First-principles data

| Compound | Symmetry | Case | Method | Remark | Result |
|---|---|---|---|---|---|
| surface step CHC(CF3)O* + O* → CC(CF3)O* + OH* on the (0001) face of ruthenium | - | - | r2SCAN+rVV10//rev-vdW-DF2 | not checked against measurements | reaction energy (each species adsorbed separately) 0.60 eV |
| amorphous InGaZnO4 | - | Zn atom (neighbours O at 1.97, 2.00, 2.05 and 2.11 Å; nearest metal In at 2.98 Å; 1.86 Å from the defect) at an O vacancy (charge +2; the missing O was bonded to 1 In, 1 Ga and 2 Zn; nearest metals Zn at 1.9 Å, Ga at 2.4 Å, Zn at 2.5 Å, In at 2.6 Å and Ga at 3.4 Å) | HSE06 on r2SCAN geometries | such values missed their lab check; a learned potential made the glass; includes a lasting rearrangement of the glass | quadrupole coupling C_Q of ⁶⁷Zn -13.5 MHz; field-gradient asymmetry η 0.46 |
| one NH3 molecule on free-standing graphene with a six-atom hole (one ring) | - | - | HSE06-D3(BJ) on r2SCAN+rVV10 geometries | r2SCAN+rVV10 missed its lab check on the few such cases measured; the molecule can also react with the sheet | adsorption energy (in its physisorption well, negative if bound) -0.190 eV |
| 4H-SiC | P63mc | interstitial N next to interstitial N, 4H polytype, charge 0, C1 symmetry, local vibrational mode: the highest of 5 found about its light atoms, shared by the defect's N and N | DFT-r2SCAN | - | harmonic wavenumber 1339 cm-1; harmonic wavenumber (¹⁵N in place of ¹⁴N at both of the defect's N) 1304 cm-1; harmonic wavenumber (¹³C in place of ¹²C at a C 1.43 Å from the defect's N) 1334 cm-1 |
| Si dangling bond (backed by two Ge and one Si) with Al in place of the Si near the interface of HfO2/SiO2 on Si0.75Ge0.25(001) strained to Si | - | Si0.75Ge0.25 side of interface 4, the lower (001) face of Si0.75Ge0.25 against SiO2, 0.6 Å in | DFT-HSE06 | one site in one model | net spin moment (charge state 0) 0.00 μB; length of the Al atom's shortest bond, to Ge (charge state 0) 2.39 Å; intrinsic atomic orbital (IAO) charge of the Al atom (charge state 0) 0.28 e |
| C2H4 adsorbed on Mo(110) precovered with 8.0 O per nm² | - | 1.12 nm² cell | optB88-vdW//rev-vdW-DF2 | the same calculation in rev-vdW-DF2 missed its lab check on clean surfaces | adsorption energy (negative if bound) -1.16 eV; change in adsorption energy from the clean surface (positive if weaker) 0.50 eV |
| Cl at the Σ5 (001) twist GB in fcc Cu | - | area per solute atom of 0.64 nm² | DFT-PBEsol | the same calculation in r2SCAN missed its lab check | segregation energy from a substitutional site in bulk Cu (negative if bound) (most stable site) -0.80 eV |
| amorphous oxide with a metal composition of In:Ga:Zn = 2:1:2 | - | In atom (bonded to 6 O at 2.08 to 2.24 Å), defect-free, melt-quenched sample 3 | LAK on r2SCAN geometries | such values missed their lab check, which had only other elements; a learned potential made the glass | quadrupole coupling C_Q of ¹¹⁵In -146 MHz |
| monoclinic zirconium(IV) oxide | - | O_{i}, charge +2, C1 symmetry, local vibrational mode: the only one | RPBE at r2SCAN's lattice | its lab check passed, but had no case like this; may lie within the host's longitudinal optical band | harmonic wavenumber 788 cm-1 |
| gas-phase dissociative electron attachment e⁻ + ZrCl4(NMe3) → ZrCl4⁻ + NMe3 | - | - | ωB97M-V//ωB97X-D3(BJ) | not checked against measurements | thermochemical threshold energy at 0 K -0.63 eV |
| gas-phase bond fission of CF3SF5 yielding SF4CF3 + F | - | parent molecule: trifluoromethylsulfur pentafluoride | B2GP-PLYP-D3(BJ)//ωB97X-D3(BJ) | not checked against measurements | bond dissociation energy at 0 K 4.22 eV |
| Si(110) surface with all other sites capped by H | - | band of the Si-H stretch of SiH bonded to three Si (one mode per cell) at the reacting site after the step SiH2Cl2(g) → SiHCl2* + H* (at two bonded surface atoms (bare Ge and bare Ge)), 1.3 nm² per periodic cell | DFT-PBEsol | not checked against measurements; the product may have lower forms; rough, from few k-points | infrared intensity (per cell, summed over both in-plane directions) 3.0 km/mol |
| silicon nitride Si-N scission by HF2⁻ with NH4⁺ (aqueous, cluster model Si(NH2)3-NH2) | - | associative reaction path, 1 M etchant as a preformed complex, 3 added explicit waters | ωB97M-V/SMD//B3LYP-D4 | this method missed its lab check; ωB97M-V's Si-N barriers are far below those from measured etch rates | gas-phase electronic part of the Gibbs energy barrier at 25 °C 5.2 kJ/mol; continuum solvation part of the Gibbs energy barrier at 25 °C -54.9 kJ/mol; zero-point part of the Gibbs energy barrier at 25 °C 22.6 kJ/mol; thermal enthalpy part of the Gibbs energy barrier at 25 °C -3.4 kJ/mol; entropic (-TΔS) part of the Gibbs energy barrier at 25 °C 56.7 kJ/mol |
| dissociative electron attachment to gas-phase POF3 yielding POF2⁻ + F | - | - | B2GP-PLYP-D3(BJ)//ωB97X-D3(BJ) | not checked against measurements | thermochemical threshold energy at 0 K 2.76 eV |
| Ni5Al3 | Cmmm | interstitial Al, having pushed one Ni off its site, with the a axis shorter than b | PBEsol + defect scattering theory | not checked against measurements; less reliable, as a host atom has left its site; may depend on the cell's size | residual resistivity in the dilute limit (averaged over directions) 46.5 μΩ cm per at.% |
| amorphous SiO2 with 4.1 OH/nm² | - | reaction O-H* + SiH2I2 → O-SiH2I* + HI (first ligand exchange), in-plane supercell area 1.45 nm² | transition-state theory on HSE06-D3(BJ)//r2SCAN+rVV10 | r2SCAN+rVV10 missed its lab check on barriers; one patch of a glass that a learned potential made | log10 of the rate of crossing the barrier in s⁻¹ (from the gas at 1 Torr, per free site, 200 °C) -1.8; log10 of the rate of crossing the barrier in s⁻¹ (from the gas at 1 Torr, per free site, 300 °C) -1.5; log10 of the rate of crossing the barrier in s⁻¹ (from the gas at 1 Torr, per free site, 400 °C) -1.3; log10 of the rate constant of crossing the barrier in s⁻¹ (from the adsorbed state, 100 °C) -2.2; log10 of the rate constant of crossing the barrier in s⁻¹ (from the adsorbed state, 200 °C) 0.7; log10 of the rate constant of crossing the barrier in s⁻¹ (from the adsorbed state, 300 °C) 2.5 |
| gas-phase dissociative ionization e⁻ + Ge(OMe)4 → Ge(OMe)3⁺ + OCH3 + 2 e⁻ | - | - | ωB97M-V//ωB97X-D3(BJ) | not checked against measurements | thermochemical threshold energy at 0 K 10.89 eV |
| rock-salt GaN with 18.8% of the cations replaced by Zn and 6.25% of the N atoms removed for charge neutrality | - | no applied stress, one SQS realization with cell contents Ga39Zn9N45 | r2SCAN+rVV10 | - | volume per cation site 19.22 Å³ |
| wurtzite GaN | P63mc | Sb on Ga's site, charge 0, atom: Sb with 4 N at 2.09 to 2.67 Å, part of the defect | r2SCAN ΔSCF | such values missed their lab check, which had only other elements | core-level Sb 3d binding-energy shift (relative to Sb on Ga's site at charge +2) -2.20 eV; initial-state part of the Sb 3d shift (relative to Sb on Ga's site at charge +2) -2.17 eV; final-state (screening) part of the Sb 3d shift (relative to Sb on Ga's site at charge +2) -0.03 eV |
| As2Se3 | C2/m | Cu on As's site, on the 4i site with 6 Se neighbours at a mean 2.68 Å | DD-RSH-CAM | less sure for a partly filled d or f shell; a charge may not be stable; this method missed its lab check | transition level above valence band (-1/-2) 0.84 eV; transition level below conduction band (-1/-2) 0.09 eV |
| NO-covered Si-terminated CoSi2(111) | - | slab cell with a surface area of 1.12 nm² | optB88-vdW//rev-vdW-DF2 | not checked against measurements | mean adsorption energy per adsorbate (negative if bound) (0.9 per nm²) -1.73 eV |
| Hf0.5Zr0.5O2 in the antipolar Pbca structure, dual-substituted on the cation sublattice with 6.25% Y and 6.25% Ta | - | no applied stress, one SQS realization with cell contents Hf14Zr14Y2Ta2O64 | DFT-r2SCAN | not checked against measurements | calculated band gap (counting any defect levels) 4.2 eV |
| reaction SiBr* + H* → HBr* + Si* on Si/Ti-terminated C54-TiSi2(131) (axes a < b < c) | - | - | RPBE//rev-vdW-DF2 | not checked against measurements | reaction energy (each species adsorbed separately) 0.57 eV |
| gaseous CH2OMe | - | name: methoxymethyl radical | CCSD(T)//ωB97X-D3(BJ) | - | adiabatic ionization energy 6.94 eV |